* hydroxylated m-ZrO2(-111) with 4.5 × 10¹⁴ bridging OH/cm², reaction O-H* + Ru(dmbd)(CO)3 → O-Ru(CO)3(dmbd·H)* (Ru(dmbd)(CO)3 = tricarbonyl(2,3-dimethylbutadiene)ruthenium), 1.33 nm² cell: HSE06-D3(BJ)//r2SCAN+rVV10 (remark: not checked against measurements) reaction energy with the products still adsorbed and the surface annealed, referenced to the separated reactants -0.49 eV
* *CH3CH(CH3)NC(CH3)N → *CH3C(CH3)NC(CH3)N + *H on the Co/Si-terminated CoSi(100) facet: r2SCAN+rVV10//rev-vdW-DF2 (remark: the same calculation in rev-vdW-DF2 missed its lab check; the energy of spin polarization is rev-vdW-DF2's; the slab's lower magnetic state isn't used) activation energy from the adsorbed reactant 0.94 eV
* Cu4 cluster on a (101)-oriented α-cristobalite SiO2 substrate with a surface density of 4.9 Si-H/nm², lowest form found, unreacted with the surface: HSE06+D3(BJ)//r2SCAN+rVV10 (remark: the same calculation in r2SCAN+rVV10 missed its lab check; rests on an intact structure that is metastable against reacting with the surface) Eb/n relative to isolated adatoms (positive = attractive) 1.50 eV, mean adsorption energy per atom relative to free atoms (positive = exothermic) 1.65 eV, dissociation energy into adsorbed 2-atom and 2-atom clusters 1.45 eV
* gas-phase reaction Ni(CH2CHCH2)Cp → NiCp + CH2CHCH2: PBE0-D3(BJ) (remark: not checked against measurements) ΔH_rxn at 298 K 286.1 kJ/mol, reaction entropy ΔS at T = 298 K and p = 1 bar 198 J/(mol K)